Computed values

With harmonic transition-state theory on optB88-vdW//rev-vdW-DF2, we obtain for the reaction Al(CH3)2Cl* → Al(CH3)2* + Cl* on Al-terminated θ-CuAl2(001) precovered with 2.2 acac per nm² (1.83 nm² cell, acac: acetylacetonate) (remark: the same calculation in rev-vdW-DF2 missed its lab check on clean surfaces' barriers; the surface itself rearranges; the layer has a lower arrangement that the search missed; the saddle has no imaginary mode on a rigid slab; may be too fast, as any rise to the separated fragments isn't counted) a log10 of the forward rate constant in s⁻¹ (200 °C) of 3.7, a log10 of the forward rate constant in s⁻¹ (300 °C) of 5.2 and a log10 of the forward rate constant in s⁻¹ (400 °C) of 6.3.